Calculated properties

With r2SCAN on HSE06 geometries, we obtain for a N-on-O substitution next to an Y vacancy defect (N_O–Vac_Y) in bixbyite yttrium oxide (charge 0, spin 1, on the Y site with 6 O at a mean 2.28 Å, about C1 symmetry, nucleus: O with 4 Y at 2.29 to 2.31 Å, 3.06 Å from the atom with the most spin) a quadrupolar coupling constant χ of oxygen-17 of 0.98 MHz and a spin density integrated over the atom's Voronoi cell of 0.016 electrons.
With RPBE//r2SCAN+rVV10, we obtain for the reaction N-H* + WCl5 → N-WCl4* + HCl (first ligand exchange) on beta-Si3N4 (0001) surface, 6.0 NH2/nm² + 6.0 NH/nm² (1.50 nm² cell) (remark: r2SCAN+rVV10 missed its lab check on barriers; a lower path may exist) a forward barrier, highest climb from a minimum to a saddle point of 0.66 eV.
With PBEsol, we obtain for a 180° ferroelectric domain wall lying in the (11-20) plane of wurtzite AgI (the armchair inversion boundary) (remark: not checked against measurements; the functionals may have ended in unlike forms of the wall) a domain-wall energy of 28.1 mJ/m².
With TASK, we obtain for O-site N near the a-HfO2/a-In3GaZn2O8 interface (0.5 Å into the amorphous HfO2 from interface 1, at a site bonded to 2 Hf + 1 In + 1 Zn) (remark: one site in one model; includes a wider rearrangement of the stack; not converged with the cell's size; the same calculation in HSE06 missed its lab check) an ε(+5/+4) − E_VBM, a-In3GaZn2O8 of 0.44 eV and an ε(+4/-1) − E_VBM, a-In3GaZn2O8 of 0.27 eV.